Simulation summary

| Formula | System | Theory | Remark | Result |
|---|---|---|---|---|
| gaseous PH(NiPr2) | name: (diisopropylamido)hydridophosphorus | ωB97M-V//ωB97X-D3(BJ) | not checked against measurements | adiabatic electron affinity EA_ad 0.70 eV |
| gaseous Zr(O)H | name: hydridooxozirconium | CCSD(T)//ωB97X-D3(BJ) | spin-contaminated | adiabatic electron affinity EA_ad 1.38 eV |
| gaseous SnF4(C2H4) | name: (ethylene)tetrafluorotin | ωB97M-V//ωB97X-D3(BJ) | not checked against measurements | adiabatic electron affinity EA_ad (anion fragments into a weakly bound complex) 2.23 eV; anion VDE (anion is a weakly bound complex of fragments) 3.90 eV |
| gaseous WCl5(NCMe) | name: (acetonitrile)pentachlorotungsten | B2GP-PLYP-D3(BJ)//ωB97X-D3(BJ) | not checked against measurements; the ion may have a lower form | adiabatic electron affinity EA_ad 2.92 eV |
| gaseous Zr(OMe)3(OSiMe3) | name: trimethoxo(trimethylsiloxo)zirconium | r2SCAN-D4//ωB97X-D3(BJ) | not checked against measurements; the ion is at best metastable | adiabatic electron affinity EA_ad -0.23 eV; vertical photodetachment energy of the anion 1.02 eV |
| gaseous IrCp(vtms)(CO) | name: carbonyl(cyclopentadienyl)(vinyltrimethylsilane)iridium | ωB97M-V//ωB97X-D3(BJ) | not checked against measurements; the ion is at best metastable; a dipole-bound anion wouldn't show in this basis | adiabatic electron affinity EA_ad -0.10 eV |
| gaseous W(CO)3(NMe3) | name: tricarbonyl(trimethylamine)tungsten | ωB97M-V//ωB97X-D3(BJ) | not checked against measurements | adiabatic electron affinity EA_ad 0.75 eV |
| gaseous MoCl(NCMe) | name: (acetonitrile)chloromolybdenum | B2GP-PLYP-D3(BJ)//ωB97X-D3(BJ) | not checked against measurements; a ground state's spin is unsure; the ion may have a lower form | adiabatic electron affinity including structural rearrangement of the anion 1.52 eV |
| gaseous YH(NEtMe) | name: (ethylmethylamido)hydridoyttrium | ωB97M-V//ωB97X-D3(BJ) | not checked against measurements | adiabatic electron affinity EA_ad 0.72 eV |
| gaseous BCl(AsH3) | name: (arsine)chloroboron | CCSD(T)//ωB97X-D3(BJ) | not checked against measurements; the neutral has a lower form; this method's vertical and adiabatic electronic energies are in an impossible order, so at least one is poor | adiabatic electron affinity including structural rearrangement of the anion 3.02 eV |
| gaseous NbO2 | name: niobium dioxide | PBE0-D3(BJ)//ωB97X-D3(BJ) | - | adiabatic electron affinity EA_ad 1.66 eV |
| gaseous BMe2Ph | name: dimethyl(phenyl)borane | r2SCAN-D4//ωB97X-D3(BJ) | not checked against measurements; more diffuse functions might bind the anion more | adiabatic electron affinity EA_ad 0.25 eV; vertical photodetachment energy of the anion 0.37 eV |
| gaseous GaCl(iPr-amd) | name: chloro(N,N'-diisopropylacetamidinato)gallium | ωB97M-V//ωB97X-D3(BJ) | not checked against measurements | adiabatic electron affinity EA_ad 1.90 eV |
| gaseous SiF3(iPr-amd) | name: (N,N'-diisopropylacetamidinato)trifluorosilane | r2SCAN-D4//ωB97X-D3(BJ) | not checked against measurements; the ion is at best metastable; a dipole-bound anion wouldn't show in this basis | adiabatic electron affinity EA_ad 0.06 eV |
| gaseous Ni(CO)3(NH3) | name: amminetricarbonylnickel | CCSD(T)//ωB97X-D3(BJ) | not checked against measurements | adiabatic electron affinity EA_ad (anion fragments into a weakly bound complex) 0.48 eV; anion VDE (anion is a weakly bound complex of fragments) 1.27 eV |
| gaseous AlMe2(NC4H8) | name: dimethyl(pyrrolidino)aluminium | ωB97M-V//ωB97X-D3(BJ) | not checked against measurements; the ion is at best metastable | adiabatic electron affinity EA_ad -0.30 eV; vertical photodetachment energy of the anion 0.39 eV |
| gaseous WO | name: tungsten monoxide | PBE0-D3(BJ)//ωB97X-D3(BJ) | includes a large, rough spin-orbit shift; a ground state's spin is unsure | adiabatic electron affinity EA_ad 1.05 eV |
| gaseous Fe(chd)(CO)2 | name: dicarbonyl(1,3-cyclohexadiene)iron | B2GP-PLYP-D3(BJ)//ωB97X-D3(BJ) | not checked against measurements; the double hybrid and the other functionals disagree; a ground state's spin is unsure; spin-contaminated; this method's vertical and adiabatic electronic energies are in an impossible order, so at least one is poor | adiabatic electron affinity EA_ad 0.86 eV |
| gaseous PdCl(cod) | name: chloro(1,5-cyclooctadiene)palladium | ωB97M-V//ωB97X-D3(BJ) | not checked against measurements | adiabatic electron affinity including structural rearrangement of the anion 1.88 eV |
| gaseous VEt3 | name: triethylvanadium | ωB97M-V//ωB97X-D3(BJ) | not checked against measurements | adiabatic electron affinity including structural rearrangement of the anion 0.86 eV |
| gaseous Ru(CO)4(PH3) | name: tetracarbonyl(phosphine)ruthenium | PBE0-D3(BJ)//ωB97X-D3(BJ) | not checked against measurements | adiabatic electron affinity EA_ad (anion fragments into a weakly bound complex) 0.81 eV; anion VDE (anion is a weakly bound complex of fragments) 2.48 eV |
| gaseous Sc(SMe)2 | name: bis(methanethiolato)scandium | ωB97M-V//ωB97X-D3(BJ) | not checked against measurements; spin-contaminated | adiabatic electron affinity including structural rearrangement of the anion 0.97 eV |
| gaseous Hf(NHMe)(NMe2)2 | name: bis(dimethylamido)(methylamido)hafnium | ωB97M-V//ωB97X-D3(BJ) | not checked against measurements | adiabatic electron affinity EA_ad 0.16 eV |
| gaseous Zr(NMe2)3(OSiH3) | name: tris(dimethylamido)(siloxo)zirconium | ωB97M-V//ωB97X-D3(BJ) | not checked against measurements; the ion is at best metastable | adiabatic electron affinity EA_ad -0.31 eV; vertical photodetachment energy of the anion 0.70 eV |
| gaseous FeO | name: iron monoxide | r2SCAN-D4//ωB97X-D3(BJ) | - | adiabatic electron affinity EA_ad 1.38 eV |
| gaseous SiCpF2 | name: (cyclopentadienyl)difluorosilicon | ωB97M-V//ωB97X-D3(BJ) | not checked against measurements | adiabatic electron affinity EA_ad 2.36 eV; vertical photodetachment energy of the anion 3.07 eV |
| gaseous SnH2(CO) | name: carbonyldihydridotin | r2SCAN-D4//ωB97X-D3(BJ) | not checked against measurements; another form is lower in this method | adiabatic electron affinity EA_ad (anion fragments into a weakly bound complex) 0.83 eV; anion VDE (anion is a weakly bound complex of fragments) 1.43 eV |